Calculated properties

Q: What does r2SCAN give for trigonal Rb2CrAgH6 (space group P-3m1)?
A: The mean Bader basin volume (Rb) is 29.8 Å³, the mean Bader basin volume (Cr) is 10.9 Å³, the mean Bader basin volume (Ag) is 22.8 Å³ and the mean Bader basin volume (H) is 11.9 Å³.

Task: estimate the HSE06 result for rhombohedral CaGa2P2 (space group R-3m).
Answer: calculated least direct gap 1.38 eV and calculated band gap with spin-orbit coupling 0.67 eV